trigonal Cd₂HgZn₃S₆ (P3m1, no. 156), -2% biaxial strain parallel to (101̄0) | PBEsol | energy relative to the unstrained structure: 5.806 meV per atom | mean in-plane stress σ∥ (positive = tensile): -2.111 GPa
TiO2(B) (C2/m), +1% uniaxial strain along [010], other dimensions held | r2SCAN | energy relative to the unstrained structure: 1.247 meV per atom | applied uniaxial stress (σ > 0 for tension): 3.313 GPa
ferroelectric LiTaO₃ (R3c, no. 161), under biaxial strain of +1.6% in the (101̄0) plane, other dimensions fixed | r2SCAN | energy relative to the unstrained structure: 5.589 meV per atom | mean in-plane stress σ∥ (positive = tensile): 5.110 GPa
trigonal CsKPbF₆ (P3m1, no. 156), under biaxial strain of -3% in the (0001) plane, other dimensions fixed | SevenNet-0 (machine-learned potential) | energy relative to the unstrained structure: 4.593 meV per atom | mean in-plane stress σ∥ (positive = tensile): -1.221 GPa
orthorhombic Na₂Pd₃O₄ (Immm, no. 71), uniaxial [001] strain of -2% | BLYP | energy relative to the unstrained structure: 1.656 meV per atom | applied uniaxial stress (σ > 0 for tension): -2.076 GPa
orthorhombic RuB₂, under +2.25% shear between [001] and [100] | PET-OMat-S (machine-learned potential) | energy relative to the unstrained structure: 1.766 meV per atom | shear stress: 2.686 GPa
CdZnS2 (R3m), +4.5% shear strain between [0001] and [11-20] | optB88-vdW | energy relative to the unstrained structure: 2.505 meV per atom | shear stress: 0.781 GPa
monoclinic Cu₄SnSiS₆ (Cm, no. 8), under biaxial strain of -3.6% in the (001) plane, other dimensions fixed | r2SCAN | energy relative to the unstrained structure: 29.76 meV per atom | mean in-plane stress σ∥ (positive = tensile): -7.653 GPa
trigonal KNaCu₂Se₂ (P3̄m1, no. 164), -2% biaxial strain parallel to (0001) | LDA | energy relative to the unstrained structure: 9.374 meV per atom | mean in-plane stress σ∥ (positive = tensile): -3.838 GPa
trigonal GaAlNP (P3m1, no. 156), +4.5% uniaxial deformation along [0001], cell otherwise fixed | MACE-MPA-0+D3(BJ) (machine-learned potential) | energy relative to the unstrained structure: 18.45 meV per atom | applied uniaxial stress (σ > 0 for tension): 8.369 GPa
Li2TaBiO6 (R3), +1% biaxial strain in the (0001) plane | MACE-MPA-0 (machine-learned potential) | energy relative to the unstrained structure: 1.332 meV per atom | mean in-plane stress σ∥ (positive = tensile): 1.813 GPa
trigonal Ca₃S₂Te (P3̄m1, no. 164), -0.75% biaxial strain parallel to (0001) | r2SCAN+D4 | energy relative to the unstrained structure: 1.016 meV per atom | mean in-plane stress σ∥ (positive = tensile): -0.785 GPa
GaAl3N4 (R-3m), -0.75% uniaxial strain along [1-100] | PET-OMat-S (machine-learned potential) | energy relative to the unstrained structure: 0.704 meV per atom | applied uniaxial stress (σ > 0 for tension): -3.476 GPa
GaAl2P2Sb (I-4m2), +1% biaxial strain in the (001) plane | PBEsol | energy relative to the unstrained structure: 1.494 meV per atom | mean in-plane stress σ∥ (positive = tensile): 1.064 GPa
rhombohedral SrCO₃ (R3m, no. 160), uniaxial [0001] strain of +1.5% | LDA | energy relative to the unstrained structure: 0.174 meV per atom | applied uniaxial stress (σ > 0 for tension): 0.622 GPa
Sr3Al2As4 (C2/c), +1.5% biaxial strain in the (100) plane, other dimensions held | r2SCAN | energy relative to the unstrained structure: 4.413 meV per atom | mean in-plane stress σ∥ (positive = tensile): 1.679 GPa
CaAg2GeS4 (I222), +1.5% uniaxial strain along [100] | PBEsol | energy relative to the unstrained structure: 0.806 meV per atom | applied uniaxial stress (σ > 0 for tension): 0.814 GPa
tetragonal BaWO₄, +1% biaxial strain parallel to (001) | PET-OMat-S (machine-learned potential) | energy relative to the unstrained structure: 1.047 meV per atom | mean in-plane stress σ∥ (positive = tensile): 0.937 GPa
LaTaO4 (Cmc21), +1.5% biaxial strain in the (100) plane | r2SCAN+SOC | energy relative to the unstrained structure: 4.173 meV per atom | mean in-plane stress σ∥ (positive = tensile): 3.195 GPa
rhombohedral InGa₃P₃Sb (R3m, no. 160), -0.5% biaxial strain parallel to (0001) | r2SCAN+SOC | energy relative to the unstrained structure: 0.581 meV per atom | mean in-plane stress σ∥ (positive = tensile): -0.793 GPa
orthorhombic InGaPAs (Pmm2, no. 25), -3.6% uniaxial deformation along [001], cell otherwise fixed | LDA | energy relative to the unstrained structure: 10.80 meV per atom | applied uniaxial stress (σ > 0 for tension): -4.096 GPa
orthorhombic Al₂NP (Pmc2₁, no. 26), uniaxial [010] strain of -1.5% | WC | energy relative to the unstrained structure: 1.645 meV per atom | applied uniaxial stress (σ > 0 for tension): -2.347 GPa
Fr3CsPt2H4 (Amm2), +3% biaxial strain in the (100) plane, other dimensions held | r2SCAN+SOC | energy relative to the unstrained structure: 5.022 meV per atom | mean in-plane stress σ∥ (positive = tensile): 0.883 GPa
Au2In2BiSb (P-4m2), +3% biaxial strain in the (001) plane | SCAN+rVV10 (remark: doubtful) | energy relative to the unstrained structure: 13.49 meV per atom
RbCdCl3 (P63/mmc), +1.5% biaxial strain in the (10-10) plane, other dimensions held | PBEsol | energy relative to the unstrained structure: 1.466 meV per atom | mean in-plane stress σ∥ (positive = tensile): 0.530 GPa
orthorhombic InGa₃PSb₂As (Pmm2, no. 25), uniaxial [001] strain of -2% | LDA | energy relative to the unstrained structure: 2.059 meV per atom | applied uniaxial stress (σ > 0 for tension): -1.236 GPa
pyrite-type GeN₂, +0.5% biaxial strain parallel to (001) | r2SCAN-L | energy relative to the unstrained structure: 0.478 meV per atom | mean in-plane stress σ∥ (positive = tensile): 2.714 GPa
InGa2P3 (P3m1), -1.6% biaxial strain in the (0001) plane | PBEsol | energy relative to the unstrained structure: 6.453 meV per atom | mean in-plane stress σ∥ (positive = tensile): -2.823 GPa
Ga2O3 (Pbcn), -1% biaxial strain in the (100) plane | PET-OMat-S+D3(BJ) (machine-learned potential) | energy relative to the unstrained structure: 1.862 meV per atom | mean in-plane stress σ∥ (positive = tensile): -3.115 GPa
Ba3V2O8 (R-3m), -1.5% uniaxial strain along [1-100] | r2SCAN+D3(BJ)-ATM+SOC | energy relative to the unstrained structure: 0.959 meV per atom | applied uniaxial stress (σ > 0 for tension): -1.306 GPa
rhombohedral Mg₃Zn₄S₅Se₂ (R3m, no. 160), under +2.4% shear between [0001] and [112̄0] | SevenNet-0+D3(BJ) (machine-learned potential) | energy relative to the unstrained structure: 0.707 meV per atom | shear stress: 0.435 GPa
hexagonal Sc₂PBi (P6₃/mmc, no. 194), +1.5% biaxial strain parallel to (112̄0) | PET-OMAD-S (machine-learned potential) | energy relative to the unstrained structure: 3.375 meV per atom | mean in-plane stress σ∥ (positive = tensile): 1.655 GPa